[DFT (r2SCAN)] Ra2CuWO6 (I4/mmm): volume = 14.2 Å³ per atom
[DFT (r2SCAN)] Ta2NiC (P63/mmc): density = 13.55 g/cm³, energy above competing phases = 204 meV/atom, cohesive energy = 7.43 eV/atom, states at Fermi level = 0.30 per eV per atom
[r2SCAN, contact part] FeCo3O4 (I222, orthorhombic), element: Fe: contact hyperfine field at Fe = 20.4 T
[DFT (r2SCAN)] Al2PtRh (Fm-3m, cubic): calculated band gap = 0.00 eV
[DFT (r2SCAN)] Nb3C2 (P-3m1, trigonal): density = 7.68 g/cm³, cohesive energy = 7.48 eV/atom, states at Fermi level = 0.51 per eV per atom
[r2SCAN+U] ReV3Lu4O14 (R-3m, rhombohedral): formation energy = -3.06 eV per atom
[hybrid DFT (HSE06)] magnesium azide (I41/amd, tetragonal): calculated least direct gap = 5.74 eV
[DFT (PBE)] Sr2NiWO6 (I4/m): formation energy = -2.31 eV per atom
[DFT (r2SCAN)] UInNS2 (P4/nmm, tetragonal): calculated band gap = 0.00 eV
[DFT (PBE)] ScLiK2H6 (Fm-3m, cubic): magnetic moment = 0.00 μB per atom
[DFT (r2SCAN)] NiLaH8 (P63/mmc, hexagonal): volume = 7.2 Å³ per atom
[DFT (r2SCAN)] Pd6GeSiP (P-6, hexagonal): volume = 14.5 Å³ per atom